Calculated properties

[DFT (r2SCAN)] Li2Mn2As2H [No. 139]: optical reflectivity R at 450 nm = 30 %, optical reflectivity R at 550 nm = 27 %, optical reflectivity R at 633 nm = 35 %, optical reflectivity R at 650 nm = 36 %
[DFT (r2SCAN)] Ir2AlB2 [No. 139]: optical reflectivity R at 450 nm = 39 %, optical reflectivity R at 550 nm = 30 %, optical reflectivity R at 633 nm = 33 %, optical reflectivity R at 650 nm = 35 %